DFT results

ZnBe<sub>4</sub>Se<sub>5</sub> in I-4, no. 82 by the study of doping limits (r²SCAN, against HSE06's band edges) => p-type doping limit above the VBM -0.57 eV, E<sub>CBM</sub> − E<sub>pin</sub> for n-type doping 0.73 eV
Ni4Re2O11 in P321 by r²SCAN+U+rVV10 => formation energy per atom -1.43 eV atom⁻¹
Sr<sub>4</sub>ThO<sub>2</sub>(O<sub>2</sub>)<sub>4</sub> in I4/m, no. 87 by DFT-HSE06 => calculated smallest valence-to-conduction band separation at the same k-point 3.08 eV, calculated fundamental gap including spin–orbit effects 3.06 eV
Pt7Au3Se20 in C2/m by r²SCAN+rVV10 => density 9.46 g/cm^3, E<sub>compound</sub> − E<sub>competing</sub> phases 43 meV atom⁻¹, energy of cohesion 3.87 eV atom⁻¹, density of states at the Fermi level 0.30 per eV per atom
Sr2Ca2YbC3P2 in Pnma by DFT-r2SCAN => formation energy per atom -0.75 eV atom⁻¹
CsSc<sub>2</sub>Si<sub>2</sub>Te<sub>2</sub> in P-3m1, no. 164 by DFT-r2SCAN => net magnetization 0.00 Bohr magnetons per atom
GdZr<sub>7</sub>O<sub>15</sub>F in Cm, no. 8 by DFT-r2SCAN (remark: the magnetic order is undecided) => net magnetization 0.29 Bohr magnetons per atom
Fe<sub>3</sub>Hg in P4<sub>2</sub>/mcm, no. 132 by DFT-r2SCAN => mean specific surface energy of the Wulff polyhedron 0.89 J/m2, percentage area of the main crystallographic form in the equilibrium habit 68 %, flatness of the equilibrium crystal shape 1, Wulff shape elongation 1.57, Wadell sphericity of the Wulff polyhedron 0.86, formation energy of a 5 nm nanoparticle 0.344 eV atom⁻¹